The (10-10) surface of hcp Al (P63/mmc) (9.8 Å film) was studied in CHGNet 0.3.0 (machine-learned potential), where its γ$_{surf}$ equals 0.42 J/m^2. When Al (Fm-3m) is measured, the mean surface energy is 0.98 J/m² (solid-vapor surface).
The (110) facet of cubic GaP (slab thickness = 5.8 Å) was studied in PBEsol, where its γ$_{surf}$ equals 0.92 J/m^2. When it is measured, the surface energy is 0.94 J/m² ((110) face, fracture energy, fracture experiments).
The (010) facet of orthorhombic W$_{3}$Re (Immm) (slab thickness = 4.4 Å) was studied in MACE-MPA-0 (machine-learned potential), where its γ$_{surf}$ equals 2.89 J/m^2.
Within LDA, the (010) facet of orthorhombic Mg$_{5}$ZnO$_{6}$ (Cmmm) (slab thickness = 12.7 Å) (remark: doubtful: it includes the strain energy of another functional's geometry) is found to have a γ$_{surf}$ of 1.30 J/m^2.
The (100) facet of monoclinic W$_{2}$MoSi$_{6}$ (C2/m) (slab thickness = 11.7 Å) was studied in PBEsol, where its γ$_{surf}$ equals 2.77 J/m^2.
The (001) facet of tetragonal CuZr$_{2}$ (slab thickness = 5.5 Å) was studied in LDA (remark: doubtful: it includes the strain energy of another functional's geometry), where its γ$_{surf}$ equals 2.28 J/m^2.
The (100) facet of orthorhombic YAlO$_{3}$ (Pnma) (slab thickness = 10.7 Å) was studied in LDA (remark: doubtful: it includes the strain energy of another functional's geometry), where its γ$_{surf}$ equals 1.96 J/m^2.
Within PBEsol, the (10$\bar{1}$0) facet of L11 NiCu (slab thickness = 5.0 Å) is found to have a γ$_{surf}$ of 2.39 J/m^2.
The (110) facet of tetragonal LaIrP (I4$_{1}$md) (slab thickness = 5.8 Å) was studied in PBEsol, where its γ$_{surf}$ equals 1.23 J/m^2.
The (100) facet of monoclinic NiPdSi$_{2}$ (P2$_{1}$) (slab thickness = 13.5 Å) was studied in r2SCAN, where its γ$_{surf}$ equals 0.81 J/m^2.
The (11-20) surface of Cs2O (R-3m) (8.5 Å film) was studied in PBE, where its γ$_{surf}$ equals 0.12 J/m^2.
The (001) surface of CoSbS (P213) (11.7 Å film) was studied in revPBE (remark: doubtful: it includes the strain energy of another functional's geometry), where its γ$_{surf}$ equals 0.93 J/m^2.